Calculated properties

Interstitial N in monoclinic ZrO2 in P21/c (net spin 1 μB at charge +4 and 0 μB at charge +3, in a metastable form at charge +3) was studied in r²SCAN + one-dimensional multiphonon theory with HSE06 coupling (remark: one charge is never the lowest (negative U); from an extrapolated curve; other routes probably dominate; such values missed their lab check badly, and real capture can be far faster), where its direct NMP electron capture cross section, 300 K, charge state +4 equals 2.5e-22 cm².
Within HISS + one-dimensional multiphonon theory with HSE06 coupling, a Be dopant on a Si site complexed with a Mg dopant on a Si site in 4H-SiC (at two h-type Si lattice sites, spin moment 2 μB in the 0 charge state and 1 μB in the -1 charge state, the -1 state being metastable rather than the lowest-energy form) (remark: the spin is unsure; such values missed their lab check badly, and real capture can be far faster) is found to have a direct NMP hole capture cross section, 300 K, charge state -1 of 5.7e-15 cm².